{"compound": "monoclinic Ca₄PI₅", "space_group": "C2/m", "method": "r²SCAN+rVV10", "incompressibility [GPa]": 24}
{"compound": "monoclinic ZnFeLa₄", "space_group": "C2/c", "method": "r2SCAN", "incompressibility [GPa]": 30}
{"compound": "hexagonal MoScC₂", "space_group": "P6₃/mmc", "method": "r2SCAN", "incompressibility [GPa]": 255}
{"compound": "triclinic Ni₃OF₅", "space_group": "P1", "method": "r²SCAN+U", "incompressibility [GPa]": 122}
{"compound": "hexagonal In₂Pd₆P", "space_group": "P6̄2m", "method": "r2SCAN", "incompressibility [GPa]": 150}
{"compound": "orthorhombic Al₂Y₂GeSi", "space_group": "Amm2", "method": "r2SCAN", "incompressibility [GPa]": 91}
{"compound": "ikunolite (Bi₄S₃)", "space_group": "R3̄m", "method": "r²SCAN+rVV10", "incompressibility [GPa]": 37}
{"compound": "monoclinic RhWNb₄", "space_group": "P2/m", "method": "r2SCAN", "incompressibility [GPa]": 216}
{"compound": "ScZr3Zn8", "space_group": "R3m", "method": "r2SCAN", "incompressibility [GPa]": 107}
{"compound": "orthorhombic cobalt phosphosulfide", "space_group": "Pbca", "method": "r2SCAN", "incompressibility [GPa]": 153}
{"compound": "cubic SnFeNb", "space_group": "F4̄3m", "method": "r2SCAN", "incompressibility [GPa]": 131}
{"compound": "LaYCu2Si2", "space_group": "P-3m1", "method": "r2SCAN", "incompressibility [GPa]": 94}